First-principles data

With RPBE ΔSCF on r2SCAN+rVV10 geometries, we obtain for a surface Ir atom (bonded to 9 Ir, and to N of the adsorbate; 0.1 Å above the adsorbate-free surface's top heavy atom; one of 3 alike) beside intact adsorbed NH on bare Ir(111) surface (surface concentration Γ = 0.98 nm⁻²) an Ir 4f7/2 binding energy (referenced to the Fermi level, calibrated to one measured line) of 60.60 eV and an Ir 4f7/2 binding energy shift relative to the substrate peak of -0.21 eV.